With r²SCAN + dilute-defect thermodynamics, we obtain for PdAl (P2<sub>1</sub>3) (0.2 at.% Al-rich) (remark: this method missed its lab check on diffusion in compounds) an effective activation energy at 300 °C of diffusion by the Pd interstitial, formation plus migration of 4.89 eV.